According to HSE06 ΔSCF on r²SCAN geometries, Ca(Ga)–Al(Ga) in wurtzite GaN (charge -1, atom: Al with 4 N at 1.83 to 1.91 Å, part of the defect) (remark: such values missed their lab check, which had only other elements) has an Al 2p XPS chemical shift vs. Al on the Ga site (q = 0) of -0.59 eV.
According to DD-RSH-CAM, Br on N's site in h-BN in P63/mmc (remark: a charge may not be stable) has a (2-/3-) defect level above the top of the valence band of 6.71 eV and a (2-/3-) defect level below the bottom of the conduction band of 0.02 eV.
According to HSE06 ΔSCF on r²SCAN+rVV10 geometries, a surface Al atom (bonded to 3 N, and to N of the adsorbate; 0.1 Å above the adsorbate-free surface's top heavy atom) beside reacted HfCp(NMe2)3 (split into C9H17HfN2 (on Al and N) and C2H6N (on Al)) on clean (10-10) surface of AlN (coverage 0.59 × 10¹⁴ cm⁻²) (remark: its lab check passed, but had no case like this; other products may be lower) has a ΔBE(Al 2p3/2) vs. the substrate peak of -0.27 eV.
According to r²SCAN+rVV10, an O atom (bonded to C, and to Hf of the surface) of intact adsorbed Mo(CO)6 on F-terminated amorphous HfO2 (6.7 F nm⁻²) (coverage 0.84 × 10¹⁴ cm⁻²) (remark: one small patch, and a learned potential made the glass; the surface is metastable, as it has a lower form) has an oxygen–carbon bond length of 1.16 angstrom, a length of the O-Hf bond to the substrate of 2.38 angstrom and a z coordinate relative to the highest non-hydrogen atom of the slab without adsorbate of -0.4 angstrom.
According to ωB97M-V/SMD//B3LYP-D4 with 12 explicit outer waters, [Ge(C2H4O2)(OH)(H2O)]+ in aqueous media (trigonal pyramidal, singlet, ligand bound by 1 carboxyl O, protonated at carboxyl O; ligand, in any protonation state: acetate) (remark: a species may have a lower form) has a total charge on the outer waters from IAO population analysis of 0.29 e.
At the optB88-vdW//rev-vdW-DF2 level, the reaction Al(CH3CH(CH2)CH3)2* + ZrCpCl3* → Al(CH3CH(CH2)CH3)2Cl* + ZrCpCl2* on Al-terminated D023-ZrAl3(110) (remark: the same calculation in rev-vdW-DF2 missed its lab check; only an estimate, as no saddle converged) shows an Ea relative to separately adsorbed reactants of 0.31 eV.
According to PBEsol on HSE06 geometries, Na(i)–C(O) in low quartz (SiO2) (charge 0, spin 1/2, about C1 symmetry, nucleus: Na with 4 O at 2.07 to 2.34 Å, part of the defect, 4.84 Å from the atom with the most spin) has a ²³Na NQCC of -6.72 MHz and an atomic spin population (Voronoi partitioning) of 0.000 electrons.
At the HSE06 hybrid DFT level, a missing nitrogen atom with 2 added fluorine atoms near the Si(001)/Si2N2O interface (at a depth of 0.2 Å in the Si from interface 1) (remark: one site in one model; shallow levels aren't counted) shows an energetically favored charge state with EF at the VBM of silicon of 2 e and an equilibrium charge state at EF = EC in Si of 1 e.
At the ωB97X-D3(BJ) level, the gas-phase reaction of Rh(hfac)(CO)2 with Si2H6 to give Rh(SiH3)2(hfac)(CO)2 (hfac: hexafluoroacetylacetonate) shows a Rh partial charge in the first reactant (Hirshfeld scheme) of 0.25 e, a second-reactant Si-Si bond length for the bond that reacts of 2.33 angstrom, a Mayer bond order (MBO) of the second reactant's reacting Si–Si bond of 0.95 and a Si Hirshfeld charge (reaction site, second reactant) of 0.2 e.
According to r²SCAN+rVV10, the band of the C-H stretch of CH2 bonded to C and N (the higher in wavenumber of 2 such; one mode per cell) at the reacting site after the step Ge-H* + Hf(NEtMe)4 → Ge-NEtMe* + HfH(NEtMe)3 on H-terminated Ge(100)-(2×1) (one H per dimer atom) (in-plane cell area of 1.3 nm²) (remark: not checked against measurements; the product may have lower forms) has an IR intensity per cell with the field normal to the surface of 5.0 km/mol.
According to RPBE-D3(0) on r²SCAN+rVV10 geometries, one Se atom on freestanding graphene bearing a divacancy whose 4 pore-rim carbon atoms have been exchanged for O (remark: barely checked against measurements) has an Eb (most stable site, vs. free atom, positive when bound) of 1.21 eV.
According to HSE06 hybrid DFT, Ca on Zr's site next to a vacancy of O in monoclinic ZrO2 in P21/c (charge +1, spin 1/2, on the O site with 3 Zr at a mean 2.09 Å, about C1 symmetry, nucleus: O with 4 Zr at 2.15 to 2.27 Å, 2.73 Å from the atom with the most spin) (remark: this charge is never the stable one) has a Fermi contact hyperfine coupling a_iso of ¹⁷O of -4.33 MHz, a uniaxial hyperfine constant b of the oxygen-17 nucleus (A∥ = a + 2b) of -3.78 MHz, a ¹⁷O quadrupolar coupling constant CQ of -0.83 MHz, a quadrupole asymmetry parameter of 0.61, an atomic spin population (Voronoi partitioning) of 0.019 electrons and a s contribution to the site's PAW-sphere spin magnetisation of 0.001 electrons.